Simulation summary

formula & space group & case & theory & remark & p-orbital spin population in the atom's PAW sphere [electrons] \\
\hline
wurtzite GaN & P63mc & As on N's site next to As on N's site, charge +1, spin 1/2, about Cs symmetry, nucleus: N with 4 Ga at 1.92 to 1.96 Å, 3.32 Å from the atom with the most spin, mean of 2 alike & HSE06 hybrid DFT & - & 0.040 \\
ordered Hf$_{0.5}$Zr$_{0.5}$O$_2$ & Pc & Ta on the Hf site paired with C on the O site, polar orthorhombic phase, Hf and Zr in alternate (001) planes, charge 0, spin 1/2, on the O site with 2 Hf and 1 Zr at a mean 2.11 Å, about C1 symmetry, nucleus: O with 2 Zr at 2.03 to 2.15 Å and 1 Hf at 2.12 Å, 2.91 Å from the atom with the most spin & HSE06 hybrid DFT & this charge is never the stable one & 0.015 \\
monoclinic HfO2 & P21/c & N on O's site next to Ti on Hf's site, charge 0, spin 1/2, on the O site with 3 Hf at a mean 2.08 Å, about C1 symmetry, nucleus: O with 3 Hf at 2.04 to 2.14 Å, 2.8 Å from the atom with the most spin & HSE06 hybrid DFT & this charge is never the stable one & 0.019 \\
monoclinic zirconium oxide & P2$_1$/c & Al on the Zr site paired with Al on the Zr site, charge -1, spin 1/2, about C1 symmetry, nucleus: O with 1 Al at 1.84 Å and 2 Zr at 2.19 to 2.23 Å, 2.4 Å from the atom with the most spin & HSE06 hybrid DFT & this charge is never the stable one & 0.152 \\
wurtzite AlN & P63mc & Ga on Al's site next to O on N's site, charge 0, spin 1/2, about Cs symmetry, nucleus: N with 4 Al at 1.89 to 1.90 Å, 3.6 Å from the atom with the most spin, mean of 2 alike & HSE06 hybrid DFT & this charge is never the stable one & 0.004 \\